| crystal | space group | system | functional | remark | result |
|---|---|---|---|---|---|
| ZnO(101̄0) (wurtzite), fluorinated, 11.9 F per square nanometre | - | surface Zn atom (bonded to 2 O and 2 F, and to F of the adsorbate; 2.7 Å below the adsorbate-free surface's top heavy atom) beside reacted HF (split into F (on Zn) and H (on O)), surface coverage 0.75 nm⁻² | r²SCAN on r²SCAN+rVV10 geometries | the surface is metastable, as it has a lower form; other products may be lower | ground-state q_Bader(Zn) 1.40 e; Bader charge of Zn with the core hole (hole charge included) 2.02 e |
| zinc-blende ZnSe | F-43m | N on Se's site next to a vacancy of Se, charge -1 | r2SCAN | - | Bader charge of one Zn atom 4.2 Å from the defect center 0.80 e; mean Bader charge per atom for 2 Se atoms lying 4.3 Å from the defect center -0.81 e; mean Bader charge per atom for 2 Se atoms lying 4.4 Å from the defect center -0.82 e; mean Bader charge per atom for 4 Se atoms lying 5.1 Å from the defect center -0.81 e |